Computed values

We ran rev-vdW-DF2 on a parallel-stacked WS2-on-MoS2 heterobilayer in the AbA CaC configuration (bottom-up stacking notation, uppercase anions, strained into a commensurate 1×1 cell, clamped-ion calculation with symmetric dual-gate doping and 300 K carriers) (remark: not checked against measurements; rough if the carriers fill a light pocket) and found that its EF − E_VBM at a hole doping of 3×10¹³ cm⁻² is -69 meV, its EF − E_VBM at a hole doping of 1×10¹³ cm⁻² is -9 meV, its EF − E_VBM at a hole doping of 0.3×10¹³ cm⁻² is 31 meV, its Fermi energy minus conduction-band-edge energy for a 2D electron concentration of 0.3×10¹³ cm⁻² is -38 meV, its Fermi energy minus conduction-band-edge energy for a 2D electron concentration of 1×10¹³ cm⁻² is -9 meV and its Fermi energy minus conduction-band-edge energy for a 2D electron concentration of 3×10¹³ cm⁻² is 8 meV. We ran rev-vdW-DF2 with spin-orbit coupling on a 4-layer stack of BN in Ab Bc Ca Ab stacking (stacking read from the bottom up, capitals denote anions, electrostatically doped in a symmetric double-gate geometry, carrier temperature 300 K, ions clamped) (remark: not checked against measurements; rough if the carriers fill a light pocket) and found that its EF − E_VBM at a hole doping of 3×10¹³ cm⁻² is -1 meV, its EF − E_VBM at a hole doping of 1×10¹³ cm⁻² is 26 meV and its EF − E_VBM at a hole doping of 0.3×10¹³ cm⁻² is 53 meV. We ran r2SCAN+rVV10 on an R-type WSi2N4 bilayer with AbBcBbA BcCaCcB stacking (stacking read from the bottom up, capitals denote anions, electrostatically doped in a symmetric double-gate geometry, carrier temperature 300 K, ions clamped) (remark: not checked against measurements; rough if the carriers fill a light pocket) and found that its EF − E_VBM at a hole doping of 3×10¹³ cm⁻² is -63 meV, its EF − E_VBM at a hole doping of 1×10¹³ cm⁻² is -10 meV, its EF − E_VBM at a hole doping of 0.3×10¹³ cm⁻² is 30 meV, its Fermi energy minus conduction-band-edge energy for a 2D electron concentration of 0.3×10¹³ cm⁻² is -19 meV, its Fermi energy minus conduction-band-edge energy for a 2D electron concentration of 1×10¹³ cm⁻² is 18 meV and its Fermi energy minus conduction-band-edge energy for a 2D electron concentration of 3×10¹³ cm⁻² is 60 meV. We ran rev-vdW-DF2 with spin-orbit coupling on two-layer PtS2 with antiparallel alignment and atomic planes ordered AbC AcB from bottom to top (stacking read from the bottom up, capitals denote anions, electrostatically doped in a symmetric double-gate geometry, carrier temperature 300 K, ions clamped) (remark: not checked against measurements; rough if the carriers fill a light pocket) and found that its EF − E_VBM at a hole doping of 3×10¹³ cm⁻² is 4 meV, its EF − E_VBM at a hole doping of 1×10¹³ cm⁻² is 39 meV, its EF − E_VBM at a hole doping of 0.3×10¹³ cm⁻² is 72 meV, its Fermi energy minus conduction-band-edge energy for a 2D electron concentration of 0.3×10¹³ cm⁻² is -58 meV, its Fermi energy minus conduction-band-edge energy for a 2D electron concentration of 1×10¹³ cm⁻² is -25 meV and its Fermi energy minus conduction-band-edge energy for a 2D electron concentration of 3×10¹³ cm⁻² is 12 meV. We ran rev-vdW-DF2 with spin-orbit coupling on few-layer MoS2 (N = 3) in the AbA CaC AbA configuration (stacking read from the bottom up, capitals denote anions, electrostatically doped in a symmetric double-gate geometry, carrier temperature 300 K, ions clamped) (remark: not checked against measurements; rough if the carriers fill a light pocket) and found that its EF − E_VBM at a hole doping of 3×10¹³ cm⁻² is -83 meV, its EF − E_VBM at a hole doping of 1×10¹³ cm⁻² is -17 meV, its EF − E_VBM at a hole doping of 0.3×10¹³ cm⁻² is 25 meV, its Fermi energy minus conduction-band-edge energy for a 2D electron concentration of 0.3×10¹³ cm⁻² is -58 meV, its Fermi energy minus conduction-band-edge energy for a 2D electron concentration of 1×10¹³ cm⁻² is -24 meV and its Fermi energy minus conduction-band-edge energy for a 2D electron concentration of 3×10¹³ cm⁻² is 11 meV. We ran rev-vdW-DF2 with spin-orbit coupling on bilayer MoSSe with the S–S interface (Se–Mo–S/S–Mo–Se) and AbA BcB stacking (stacking read from the bottom up, capitals denote anions, electrostatically doped in a symmetric double-gate geometry, carrier temperature 300 K, ions clamped) (remark: not checked against measurements; rough if the carriers fill a light pocket) and found that its EF − E_VBM at a hole doping of 3×10¹³ cm⁻² is -82 meV, its EF − E_VBM at a hole doping of 1×10¹³ cm⁻² is -16 meV, its EF − E_VBM at a hole doping of 0.3×10¹³ cm⁻² is 26 meV, its Fermi energy minus conduction-band-edge energy for a 2D electron concentration of 0.3×10¹³ cm⁻² is -64 meV, its Fermi energy minus conduction-band-edge energy for a 2D electron concentration of 1×10¹³ cm⁻² is -31 meV and its Fermi energy minus conduction-band-edge energy for a 2D electron concentration of 3×10¹³ cm⁻² is 3 meV.